Q: What does r2SCAN ΔSCF give for an added O atom (bonded to 2 Hf at 2.10 to 2.29 Å and 3 Mo at 2.19 to 2.27 Å; 1.5 Å outside the electrode's outer plane) at interstitial O (1.5 Å outside the electrode's outer plane) in a stack of Mo(110)-electrode/monoclinic HfO₂(010)/Mo(110)-electrode structure (remark: atoms' shifts narrowly missed their lab check; one small model of the interface; the oxide's binding energies are probably too high)?
A: The core-level O 1s binding energy (from the Fermi level, calibrated to one measured line) is 531.37 eV.

Q: What does r2SCAN ΔSCF on r2SCAN+rVV10 geometries give for an O atom (bonded to S, and to Zr of the surface) of intact adsorbed MeSO3H on hydroxylated monoclinic ZrO₂ (1̄11) facet with 4.5 μ-OH groups per nm² (surface concentration Γ = 0.75 nm⁻²) (remark: its lab check passed, but had no case like this; at best metastable, as a reacted form is lower; a bond of the surface opens)?
A: The core-level O 1s binding energy (from the vacuum level of the adsorbate-free surface, calibrated to one measured line) is 537.14 eV, the core-level O 1s binding-energy shift (relative to the substrate's own line) is 2.48 eV, the initial-state part of the O 1s shift (relative to the substrate's own line) is 1.14 eV and the final-state (screening) part of the O 1s shift (relative to the substrate's own line) is 1.34 eV.

Task: estimate the HSE06 ΔSCF on r2SCAN+rVV10 geometries result for an O atom (in C10H14IrO4; bonded to C and Ir, and to Hf of the surface) of the adsorbed product of the step O-H* + Ir(acac)3 → O-Ir(acac)2* + Hacac on HfO₂(1̄11) (monoclinic, hydroxylated, 2.3 terminal OH nm⁻² + 2.3 bridging OH nm⁻²) (surface concentration Γ = 0.76 nm⁻²) (remark: its lab check passed, but had no case like this; the product may have lower forms).
Answer: core-level O 1s binding energy (from the vacuum level of the adsorbate-free surface, calibrated to one measured line) 537.76 eV and core-level O 1s binding-energy shift (relative to the substrate's own line) 2.56 eV

Task: estimate the PBEsol ΔSCF on r2SCAN+rVV10 geometries result for an O atom (in CO; bonded to C, and to 2 Ta of the surface) of the adsorbed product of the step Mo(CO)6 → Mo(CO)5* + CO* on clean Ta(110) surface (surface concentration Γ = 0.81 nm⁻²) (remark: its lab check passed, but had no case like this; the product may have lower forms).
Answer: core-level O 1s binding energy (from the Fermi level, calibrated to one measured line) 531.85 eV

Task: estimate the r2SCAN ΔSCF on r2SCAN+rVV10 geometries result for a surface O atom (bonded to 3 In, and to Hf of the adsorbate; 0.2 Å above the adsorbate-free surface's top heavy atom) beside intact adsorbed HfCl4 on clean bixbyite In₂O₃(111) surface (surface concentration Γ = 0.56 nm⁻²) (remark: its lab check passed, but had no case like this; partly dissociated, with a bond stretched by over 18%; at best metastable, as a reacted form is lower).
Answer: core-level O 1s binding energy (from the vacuum level of the adsorbate-free surface, calibrated to one measured line) 535.63 eV, core-level O 1s binding-energy shift (relative to the substrate's own line) 0.69 eV, initial-state part of the O 1s shift (relative to the substrate's own line) 0.43 eV and final-state (screening) part of the O 1s shift (relative to the substrate's own line) 0.26 eV

Task: estimate the PBEsol ΔSCF on r2SCAN+rVV10 geometries result for an O atom (bonded to H and C; donating an H bond to S) of intact adsorbed acetic acid on bare zinc-blende ZnS(110) (surface concentration Γ = 0.82 nm⁻²) (remark: its lab check passed, but had no case like this).
Answer: core-level O 1s binding energy (from the vacuum level of the adsorbate-free surface, calibrated to one measured line) 539.32 eV

Task: estimate the r2SCAN ΔSCF on r2SCAN+rVV10 geometries result for an O atom (in Cl2MoO; bonded to Mo, and to Ir of the surface) of the adsorbed product of the step MoO2Cl2 → MoOCl2* + O* on clean Ir(111) surface (surface concentration Γ = 0.98 nm⁻²) (remark: its lab check passed, but had no case like this; the product may have lower forms).
Answer: core-level O 1s binding energy (from the Fermi level, calibrated to one measured line) 530.31 eV

Task: estimate the PBEsol ΔSCF on r2SCAN+rVV10 geometries result for a surface O atom (bonded to H and 2 La, and to Zn of the adsorbate; level with the adsorbate-free surface's top heavy atom; one of 3 alike) beside the adsorbed product of the step O-H* + ZnEt2 → O-ZnEt* + C2H6 on hydroxylated hexagonal La₂O₃(0001) (10.0 OH/nm²) (surface concentration Γ = 0.83 nm⁻²) (remark: its lab check passed, but had no case like this; one of several forms of this termination; the surface is metastable, as it has a lower form; the product may have lower forms; a little less sure, as it converged slowly).
Answer: core-level O 1s binding energy (from the vacuum level of the adsorbate-free surface, calibrated to one measured line) 534.95 eV

Task: estimate the r2SCAN ΔSCF on r2SCAN+rVV10 geometries result for a surface O atom (bonded to 3 Mo, and to Hf of the adsorbate; 0.2 Å above the adsorbate-free surface's top heavy atom; one of 2 alike) beside reacted Hf(OtBu)4 (split into C12H27HfO3 (on O) and C4H9O (on Mo)) on Mo(110), with half a layer of O in threefold hollows (2×1) (coverage 0.55 per nm²) (remark: its lab check passed, but had no case like this; other products may be lower).
Answer: core-level O 1s binding energy (from the Fermi level, calibrated to one measured line) 530.42 eV

Q: What does RPBE ΔSCF on r2SCAN+rVV10 geometries give for an O atom (in O2; bonded to O, and to 2 Pt of the surface) of reacted O3 (split into O2 (on Pt) and O (on Pt)) on clean Pt(111) surface (surface concentration Γ = 0.94 nm⁻²) (remark: other products may be lower)?
A: The core-level O 1s binding energy (from the Fermi level, calibrated to one measured line) is 531.44 eV.

Task: estimate the r2SCAN ΔSCF on r2SCAN+rVV10 geometries result for a surface O atom (bonded to Si, and to Al of the adsorbate; accepting an H bond from O; 0.2 Å below the adsorbate-free surface's top heavy atom) beside the adsorbed product of the step O-H* + AlMe3 → O-AlMe2* + CH4 on α-quartz SiO₂(0001) with a geminal silanol density of 9.7 nm⁻² (surface concentration Γ = 0.70 nm⁻²) (remark: its lab check passed, but had no case like this; the product may have lower forms).
Answer: core-level O 1s binding energy (from the vacuum level of the adsorbate-free surface, calibrated to one measured line) 536.75 eV, core-level O 1s binding-energy shift (relative to the substrate's own line) -1.25 eV, initial-state part of the O 1s shift (relative to the substrate's own line) -1.11 eV and final-state (screening) part of the O 1s shift (relative to the substrate's own line) -0.14 eV

Task: estimate the r2SCAN ΔSCF on r2SCAN+rVV10 geometries result for a surface O atom (bonded to 2 Al, and to C of the adsorbate; 0.1 Å above the adsorbate-free surface's top heavy atom) beside intact adsorbed acetylacetone (enol) on bare amorphous Al2O3 (coverage 0.90 per nm²) (remark: one small patch, and a learned potential made the glass; at best metastable, as a reacted form is lower).
Answer: core-level O 1s binding energy (from the vacuum level of the adsorbate-free surface, calibrated to one measured line) 538.13 eV, core-level O 1s binding-energy shift (relative to the substrate's own line) 1.26 eV, initial-state part of the O 1s shift (relative to the substrate's own line) 1.02 eV and final-state (screening) part of the O 1s shift (relative to the substrate's own line) 0.24 eV

Q: What does HSE06 ΔSCF on r2SCAN+rVV10 geometries give for a surface O atom (bonded to H and Ga, and to Ga of the adsorbate; 0.3 Å below the adsorbate-free surface's top heavy atom) beside the adsorbed product of the step O-GaMe2* + O3 → O-GaMe(OOOMe)* (earlier: GaMe3 binds at O-H and loses Me as CH4) on hydroxylated (010) face of beta-Ga₂O₃ bearing 5.8 terminal and 5.8 bridging OH groups per square nanometer (surface concentration Γ = 0.73 nm⁻²) (remark: its lab check passed, but had no case like this; the product may have lower forms)?
A: The core-level O 1s binding energy (from the vacuum level of the adsorbate-free surface, calibrated to one measured line) is 537.83 eV and the core-level O 1s binding-energy shift (relative to the substrate's own line) is 2.08 eV.

Task: estimate the HSE06 ΔSCF on r2SCAN+rVV10 geometries result for an O atom (bonded to C) of intact adsorbed CO on AlN(0001) slab with three F adatoms per four first-layer Al atoms (surface concentration Γ = 1.00 nm⁻²) (remark: its lab check passed, but had no case like this; the slab has an unscreened polarization field; the slab's own field lowers the top's lines by roughly 0.55 eV against the substrate's; a bond of the surface opens; less sure, as electrons probably drifted into a level that the hole pulls down).
Answer: core-level O 1s binding energy (from the vacuum level of the adsorbate-free surface, calibrated to one measured line) 541.91 eV

Q: What does PBEsol ΔSCF on r2SCAN+rVV10 geometries give for an O atom (bonded to H and O, and to Ga of the surface) of intact adsorbed H2O2 on bare, unpassivated (110) In₀.₅Ga₀.₅As (surface concentration Γ = 0.69 nm⁻²) (remark: its lab check passed, but had no case like this; the alloy is an ordered stand-in; at best metastable, as a reacted form is lower; less sure, as electrons probably drifted into a level that the hole pulls down)?
A: The core-level O 1s binding energy (from the vacuum level of the adsorbate-free surface, calibrated to one measured line) is 538.49 eV.

Q: What does LAK ΔSCF on r2SCAN geometries give for an O atom (bonded to 3 Al at 1.79 to 1.97 Å; 2.6 Å from the defect's centre; 3.8 Å into the amorphous Al2O3 from the electrode's outer plane) at F on O's site (2.1 Å into the amorphous Al2O3 from the electrode's outer plane) in a stack of metal-insulator-metal stack (amorphous Al₂O₃, TaN(001) electrodes, O excess of 4.8 atoms/nm²) (remark: atoms' shifts narrowly missed their lab check; one small model of the interface; the stack has a lower, rebuilt form; the oxide's binding energies are probably too high)?
A: The core-level O 1s binding energy (from the Fermi level, calibrated to one measured line) is 532.06 eV.

Q: What does r2SCAN ΔSCF on r2SCAN+rVV10 geometries give for an O atom (in C5H7CuO2; bonded to C and Cu; one of 2 alike) of the adsorbed product of the step Cu(acac)2 → Cu(acac)* + acac* on clean Rh(111) surface (surface concentration Γ = 1.01 nm⁻²) (remark: its lab check passed, but had no case like this; the product may have lower forms)?
A: The core-level O 1s binding energy (from the Fermi level, calibrated to one measured line) is 530.88 eV.

Q: What does PBEsol ΔSCF on r2SCAN+rVV10 geometries give for an O atom (in Br2HOSn; bonded to H and Sn, and to Ga of the surface) of the adsorbed product of the step O-SnBr3* + H2O → O-SnBr2(OH)* + HBr (earlier: SnBr4 binds at O-H and loses Br as HBr) on amorphous InGaZnO₄ with 6.9 OH groups/nm² (surface concentration Γ = 0.86 nm⁻²) (remark: its lab check passed, but had no case like this; one small patch, and a learned potential made the glass; the surface is metastable, as it has a lower form; the product may have lower forms)?
A: The core-level O 1s binding energy (from the vacuum level of the adsorbate-free surface, calibrated to one measured line) is 536.92 eV and the core-level O 1s binding-energy shift (relative to the substrate's own line) is 2.28 eV.

Q: What does r2SCAN ΔSCF on r2SCAN+rVV10 geometries give for a surface O atom (bonded to 3 Ti, and to Si of the adsorbate; 0.2 Å above the adsorbate-free surface's top heavy atom) beside the adsorbed product of the step O-H* + Si2Cl6 → O-Si(SiCl3)Cl2* + HCl (SiCl3 = trichlorosilyl) on O/TiN(111) (1 ML in bulk-continuation N sites, 1/3 of the O present as OH) (surface concentration Γ = 1.08 nm⁻²) (remark: its lab check passed, but had no case like this; an idealized termination; the product may have lower forms)?
A: The core-level O 1s binding energy (from the Fermi level, calibrated to one measured line) is 532.24 eV.

Q: What does r2SCAN ΔSCF on r2SCAN+rVV10 geometries give for a surface O atom (bonded to 3 Zn; 2.7 Å below the adsorbate-free surface's top heavy atom) beside intact adsorbed SiMe2(NMe2)2 on fluorinated wurtzite ZnO(10-10), with 11.9 F per nm² (coverage 0.75 per nm²) (remark: its lab check passed, but had no case like this; the surface is metastable, as it has a lower form; a bond of the surface opens)?
A: The core-level O 1s binding energy (from the vacuum level of the adsorbate-free surface, calibrated to one measured line) is 536.52 eV, the core-level O 1s binding-energy shift (relative to the substrate's own line) is -0.65 eV, the initial-state part of the O 1s shift (relative to the substrate's own line) is -0.86 eV and the final-state (screening) part of the O 1s shift (relative to the substrate's own line) is 0.21 eV.

Task: estimate the HSE06 ΔSCF on r2SCAN+rVV10 geometries result for a surface O atom (bonded to Ti, and to Ti of the adsorbate; 0.1 Å above the adsorbate-free surface's top heavy atom; one of 2 alike) beside the adsorbed product of the step (O)2Ti(NMe2)2* + H2O → (O)2Ti(NMe2)(OH)* + HNMe2 (earlier: Ti(NMe2)4 binds at O-H and loses NMe2 as HNMe2, then the grafted group loses NMe2 as HNMe2 to another O-H) on hydroxylated anatase TiO₂(001) surface (4.7 terminal OH/nm²) (surface concentration Γ = 0.78 nm⁻²) (remark: its lab check passed, but had no case like this; the real surface's full reconstruction is left out; one NMe2 had taken a further hydrogen beforehand, which the equation doesn't show; the product may have lower forms).
Answer: core-level O 1s binding energy (from the vacuum level of the adsorbate-free surface, calibrated to one measured line) 536.31 eV and core-level O 1s binding-energy shift (relative to the substrate's own line) 0.56 eV

Task: estimate the HSE06 ΔSCF on r2SCAN+rVV10 geometries result for an O atom (in O2Ru; bonded to Ru, and to Si of the surface) of reacted RuO4 (split into ClO2Ru (with Cl from the slab, on Si) and 2 × O (on Si)) on Si(111), with one Cl on each top Si atom (coverage 0.87 per nm²) (remark: its lab check passed, but had no case like this; other products may be lower; less sure, as electrons probably drifted into a level that the hole pulls down).
Answer: core-level O 1s binding energy (from the vacuum level of the adsorbate-free surface, calibrated to one measured line) 536.56 eV

Task: estimate the PBEsol ΔSCF on r2SCAN geometries result for an O atom (bonded to 2 Zr at 2.02 to 2.20 Å and 1 W at 2.09 Å; 2.4 Å from the defect's centre; 1.8 Å into the orthorhombic Hf0.5Zr0.5O2 from the electrode's outer plane that the polarization points towards) at F on O's site (2.4 Å into the orthorhombic Hf0.5Zr0.5O2 from the electrode's outer plane that the polarization points towards) in a stack of orthorhombic Hf₀.₅Zr₀.₅O₂ capacitor with W(001) electrodes and 6.0 excess oxygen atoms per nm² (remark: atoms' shifts narrowly missed their lab check; one small model of the interface; the stack has a lower, rebuilt form; the oxide's binding energies are probably too high).
Answer: core-level O 1s binding energy (from the Fermi level, calibrated to one measured line) 530.45 eV

Task: estimate the r2SCAN ΔSCF result for an O atom (bonded to 1 Si at 1.60 Å and 1 Ti at 1.82 Å with an angle of 155°; bonded to the added Ti; 3.8 Å into the amorphous SiO2 from the electrode's outer plane) at Ti on Si's site (2.6 Å into the amorphous SiO2 from the electrode's outer plane) in a stack of amorphous SiO2 between Ru(0001) electrodes with 1.1 more O per nm² (remark: atoms' shifts narrowly missed their lab check; one small model of the interface; the oxide's binding energies are probably too high).
Answer: core-level O 1s binding energy (from the Fermi level, calibrated to one measured line) 530.78 eV

Q: What does r2SCAN ΔSCF on r2SCAN+rVV10 geometries give for an O atom (bonded to H and C; donating an H bond to O) of intact adsorbed hexafluoroacetylacetone (enol) on bare Cu2O(111) (coverage 0.81 per nm²) (remark: its lab check passed, but had no case like this; another termination may be more stable; the surface is metastable, as it has a lower form; includes a rearrangement of the slab; at best metastable, as a reacted form is lower)?
A: The core-level O 1s binding energy (from the vacuum level of the adsorbate-free surface, calibrated to one measured line) is 537.65 eV, the core-level O 1s binding-energy shift (relative to the substrate's own line) is 1.92 eV, the initial-state part of the O 1s shift (relative to the substrate's own line) is -0.22 eV and the final-state (screening) part of the O 1s shift (relative to the substrate's own line) is 2.14 eV.

Q: What does PBEsol ΔSCF on r2SCAN+rVV10 geometries give for an O atom (in OH; bonded to H, and to In of the surface) of the adsorbed product of the step H2O → OH* + H* (H2O dissociates at a bond to H) on bare, unpassivated (110) InP (surface concentration Γ = 0.68 nm⁻²) (remark: its lab check passed, but had no case like this; the product may have lower forms)?
A: The core-level O 1s binding energy (from the vacuum level of the adsorbate-free surface, calibrated to one measured line) is 534.68 eV.

Q: What does HSE06 ΔSCF on r2SCAN+rVV10 geometries give for a surface O atom (bonded to C of the adsorbate; accepting an H bond from O; 0.6 Å above the adsorbate-free surface's top heavy atom) beside reacted CO (turned into CHO2 (with OH from the slab, on Ge)) on (2×1)-reconstructed Ge(100) surface with one Ge–OH and one Ge–H per dimer, all Ge–OH on the same side of the row (surface concentration Γ = 0.78 nm⁻²) (remark: other products may be lower; less sure, as electrons probably drifted into a level that the hole pulls down)?
A: The core-level O 1s binding energy (from the vacuum level of the adsorbate-free surface, calibrated to one measured line) is 536.62 eV.

Task: estimate the LAK ΔSCF on r2SCAN geometries result for an O atom (bonded to 2 Hf at 2.05 to 2.30 Å and 2 Zr at 2.10 to 2.46 Å; 2.5 Å from the defect's centre; 4.1 Å into the orthorhombic Hf0.5Zr0.5O2 from the electrode's outer plane that the polarization points away from) at an O vacancy (4.0 Å into the orthorhombic Hf0.5Zr0.5O2 from the electrode's outer plane that the polarization points away from) in a stack of orthorhombic Hf₀.₅Zr₀.₅O₂ sandwiched between two TiN(111) electrodes with 5.6 extra O/nm² (remark: atoms' shifts narrowly missed their lab check; one small model of the interface; the oxide has a head-to-head domain wall; the oxide's binding energies are probably too high).
Answer: core-level O 1s binding energy (from the Fermi level, calibrated to one measured line) 531.40 eV